W at the Σ3 STGB (boundary plane (111), tilt axis [1-10]) in bcc Mo, dopant on Mo site, 2.91 dopant atoms/nm² | r²SCAN (remark: the solute's site lies off the boundary plane) | shortest W-Mo distance 2.73 Å | Bader charge of the W solute -0.12 e | expansion normal to the boundary, relative to the clean one 0.00 Å